DFT results

TASK gives the •C≡Si3 defect near the interface of SiO2 on polar-face 4H-SiC in model 3 (1.0 Å from the SiO2/4H-SiC(000-1) C-face interface (interface 2), on the 4H-SiC side) (remark: one site in one model; one charge is only metastable; the same calculation in HSE06 failed its lab check) a Fermi level above the 4H-SiC VBM at which charge states +1 and 0 have equal formation energy of -0.35 eV.